Calculated properties

crystal & symmetry & case & theory & remark & result \\
\hline
hexagonal ScAl2 & P63/mmc & (10-10) face, thickness t = 4.6 Å & MVS & - & vacuum work function 3.72 eV \\
tetragonal MoO2 & - & - & SCAN+rVV10 & - & DOS within ~0.4 eV of E_F 0.236 states/eV per atom; DOS spin polarization near E_F 98.74 %; highest spin magnetic moment among all atomic sites 1.855 μ_B \\
W3Mo3Ru7 & R3m & neutral Ru vacancy (next to 3 Mo, 5 Ru and 4 W), 52-atom cell & optPBE-vdW & - & DOS within ~0.4 eV of E_F 0.985 states/eV per atom \\
monoclinic Cd2HgSe2Te & Cm & (010) face, thickness t = 11.0 Å & HSE06 & - & average nearest-neighbor distance ⟨d_NN⟩ 2.652 Å; film thickness t from the outermost nuclear positions 9.524 Å; min. internuclear distance 2.585 Å \\
cubic PuBi & Fm-3m & - & PBEsol & not the ground state & net magnetization 2.53 Bohr magnetons per atom \\
tetragonal Cr8Co & I4/mmm & - & r2SCAN & - & DOS within ~0.4 eV of E_F 0.790 states/eV per atom; DOS spin polarization near E_F 14.52 %; highest spin magnetic moment among all atomic sites 1.720 μ_B \\
trigonal PtCu2 & P-3m1 & - & r2SCAN+D3(BJ)-ATM+SOC & - & theoretical band-gap energy 0.00 eV \\
tetragonal Sc5PtAu4 & P4/mmm & - & PBEsol & - & bulk modulus B_0 123 GPa \\
tetragonal MgHf4Zn & P4/mmm & (110) face, thickness t = 8.9 Å & vdW-DF-cx & - & theoretical band-gap energy 0.00 eV \\
monoclinic PdSnSe3 & P21/m & atomically thin sheet, layer number N = 1 & r2SCAN+D3(BJ)-ATM & - & cleaving energy 0.30 J m⁻² \\
B2NP & Pmn21 & (100) surface, 10.0 Å film & PET-MAD-S 1.6 (machine-learned potential) & - & surface formation energy 0.12 J m⁻² \\
perovskite SrIrO3 & Pnma & (100) surface, 11.2 Å film & PBEsol & doubtful: the cells may differ in a second way, such as a distortion that only some of them made, so their differences needn't come from the stated change & DOS within ~0.2 eV of E_F 0.773 states/eV per atom \\
tetragonal Hf2Ni9As & P4/mmm & P_As, 1-in-4 replacement & r2SCAN+SOC & doubtful: it includes the strain energy of another functional's geometry & substitution energy E_sub -0.34 eV \\
orthorhombic ScMn2C2 & Fddd & - & HSE06 & - & theoretical band-gap energy 0.00 eV \\
cubic Cs2OsCl6 & Fm-3m & (111) face, thickness t = 11.7 Å & TASK & - & vacuum work function 4.77 eV \\
tetragonal ScPd9Ag2 & P4/mmm & Cd_Ag, 1-in-8 replacement & HSE06 & - & DOS within ~0.4 eV of E_F 0.605 states/eV per atom \\
cubic CuSbF6 & Fm-3m & Bi_Sb, 1-in-4 replacement & PET-OMat-S (machine-learned potential) & - & substitution energy E_sub -0.24 eV \\
orthorhombic CaLa2Pd & Pnma & (001) face, thickness t = 9.6 Å & HSE06 & doubtful: it includes the strain energy of another functional's geometry & surface formation energy 0.77 J m⁻² \\
tetragonal In3P2As & P-4m2 & - & HSE06 & - & theoretical largest gap near E_F 0.994 eV; theoretical E_gap (HOMO-LUMO) 0.994 eV \\
trigonal HfNbInC & P-3m1 & (11-20) face, thickness t = 8.1 Å & r2SCAN & - & DOS within ~0.2 eV of E_F 0.630 states/eV per atom \\
TiHf2TaSe8 & C2/m & - & LDA & - & DOS within ~0.4 eV of E_F 0.381 states/eV per atom \\
LiC2HO2 & P-1 & (010) surface, 9.4 Å film & HSE06@PBE & - & theoretical minimum vertical band gap 4.467 eV \\
FeNi2InC & P4/mmm & neutral In vacancy, 30-atom cell & PBEsol & not the ground state; doubtful: two programs disagree under PBEsol & total spin magnetic moment of the cell 0.040 μ_B; highest spin magnetic moment among all atomic sites 1.098 μ_B \\
CaMgLa2 & P4mm & (110) surface, 10.4 Å film & PBEsol & - & surface formation energy 0.74 J m⁻² \\